Li2CuHgSb2 [P3m1, trigonal], (1,1) superlattice
functional: rSCAN
heat of formation: -0.32 eV atom⁻¹

ordered Sr0.5Ca0.5CoO2 [P4/mmm, tetragonal], (2,2) superlattice
functional: BLYP
heat of formation: -2.06 eV atom⁻¹